DFT results

[r2SCAN] CaAuC4 in Pmma, No. 51: calculated energy band gap = 0.00 eV
[r²SCANh] AuZn16Ge8Si8As31 in P1: calculated band gap including spin-orbit coupling = 0.94 eV, decomposition energy (negative if stable) = 19 meV per atom